Computed values

Ni₃GaTe₂, ultrathin sheet, bilayer, parallel stacking, Te over Te by LDA -> density of states within about 0.2 eV of the Fermi energy 0.622 states/eV per atom, adhesion energy between the two layers 0.199 J/m2